Compound	Symmetry	System	Method	Remark	Result
GeSiS3	#14	vacant S site (Va_S), site 4e at 0.51 0.74 0.8, in the growth that favours it most	r²SCAN+rVV10 with HSE06 band edges	further charges may be stable	formation energy with Fermi level in mid gap 2.07 eV
Sr3RuO6	R-3	(10-11) surface, ending in SrO over O	r²SCAN	-	work function 3.2 eV
SnMg2GeP4(001) slab	#82	half a layer of P termination above MgGe and, on the other side, half a layer of P termination above MgSn	r²SCAN	-	mean surface energy 0.91 J/m²; filled surface states above valence top 0.63 eV; empty surface states below conduction bottom 0.75 eV; mean tensile surface stress averaged over directions 1.1 N/m
NiTiP	#62	-	r²SCAN	-	formation energy -1.1 eV/atom
PrNaTe2	#227	interstitial H (H_i)	HSE06	4f levels left out	transition level above valence band (+1/-1) 0.88 eV; transition level below conduction band (+1/-1) 0.75 eV
HfSiO4	I41/amd	Al on Si's site next to Al on Si's site	r²SCAN	-	metastable transition level above valence band (0/-1) 0.09 eV; metastable transition level above valence band (-1/-2) 0.48 eV
Rb2BaCr2O8	R-3m	neutral O vacancy, site 6c at 0 0 0.33, O-rich	r²SCAN	-	unrelaxed formation energy 4.48 eV; change of net moment 0.0 μB
HgAg2I4	#111	Hg-on-Ag antisite (Hg_Ag), in equilibrium with the phases into which the crystal would decompose	r²SCAN+rVV10 with HSE06 band edges	further charges may be stable	formation energy with Fermi level in mid gap 0.29 eV
AlInN2	#26	vacant N site (Va_N), site 2a at 0 0.19 0.59	r²SCAN with HSE06 band edges	further charges may be stable	unpaired electrons (charge +3) 0.00; unpaired electrons (charge +2) 1; unpaired electrons (charge +1) 0.00
WMgO4(001) slab	#13	O termination above O, from the bulk band edges	r²SCAN	-	ionization potential 7.9 eV
HP2-SiS2	-	interstitial H (H_i), in the growth that favours it most	r²SCAN with HSE06 band edges	-	formation energy with Fermi level at valence band top (charge +1) -0.38 eV; formation energy with Fermi level at valence band top (charge -1) 4.30 eV
monoclinic HfO2	P21/c	La on Hf's site next to Sr on Hf's site	HSE06	-	binding energy (positive if they attract) (Fermi level at mid-gap) -0.25 eV; binding energy (positive if they attract) (Fermi level at the conduction band's bottom) -0.25 eV
MgHgSe2	P-4m2	Cr on Mg's site, in the growth that favours it most	r²SCAN+rVV10 with HSE06 band edges	further charges may be stable	formation energy with Fermi level at valence band top (charge +3) 0.30 eV; formation energy with Fermi level at valence band top (charge +2) -0.06 eV; formation energy with Fermi level at valence band top (charge +1) 0.26 eV; formation energy with Fermi level at valence band top (charge 0) 1.15 eV; formation energy with Fermi level at valence band top (charge -1) 3.11 eV
stannite-type SnHgCu2Te4	-	Cu_i migration, path: the easiest that leads in all three directions	r²SCAN+rVV10 on a learned potential's paths	-	migration barrier in all three directions 0.24 eV
CuGaSeS	I212121	Cu on Ga's site	r²SCAN with HSE06 band edges	further charges may be stable	unpaired electrons (charge 0) 2; unpaired electrons (charge -2) 0.00
AgCaSbTe3	#11	Ag-on-Ca antisite (Ag_Ca)	r²SCAN+rVV10 with HSE06 band edges	-	transition level above valence band (0/-1) 0.00 eV; transition level below conduction band (0/-1) 1.21 eV
α-TeO2	#92	vacant O site (Va_O), in the growth that favours it most	r²SCAN with HSE06 band edges	further charges may be stable	formation energy with Fermi level at valence band top (charge +2) -2.63 eV; formation energy with Fermi level at valence band top (charge +1) -0.68 eV; formation energy with Fermi level at valence band top (charge 0) 1.12 eV
C	#227	substitutional Mg paired with substitutional Sn (Mg_C–Sn_C)	HSE06	-	binding energy (positive if they attract) (Fermi level at the valence band's top) 4.88 eV; binding energy (positive if they attract) (Fermi level at mid-gap) 4.80 eV; binding energy (positive if they attract) (Fermi level at the conduction band's bottom) 0.43 eV; binding energy (positive if they attract) (between neutral defects) 5.36 eV
Cr2Nb4Si5	#72	chromium–niobium anti-site defect pair, charge: 0	r²SCAN	-	energy to exchange two nearby atoms 0.38 eV
olivine-type Mg2GeS4	-	Al-on-Ge substitution (Al_Ge), in the growth that favours it most	r²SCAN with HSE06 band edges	-	formation energy with Fermi level at valence band top (charge +1) 1.02 eV; formation energy with Fermi level at valence band top (charge 0) 1.08 eV; formation energy with Fermi level at valence band top (charge -1) 1.82 eV
monoclinic ZrO2	P21/c	Mg on Zr's site next to Si on Zr's site	r²SCAN	the host may rearrange around Mg_Zr–Si_Zr(+1); a lower state of Mg_Zr–Si_Zr(+1) may be missing; the host may rearrange around Mg_Zr–Si_Zr(0)	transition level above valence band (+1/0) 0.14 eV
Pd7Ca3Si4(001) slab	#12	Si termination above PdSi	r²SCAN	-	work function 4.3 eV
InFeLa3S7	#173	-	r²SCAN	-	formation energy -1.8 eV/atom
Bi3AcS6	#11	Ac-on-Bi antisite (Ac_Bi), site 2e at 0.81 0.25 0.52	DD-RSH-CAM	further charges may be stable	transition level above valence band (+2/0) 0.23 eV; transition level below conduction band (+2/0) 1.86 eV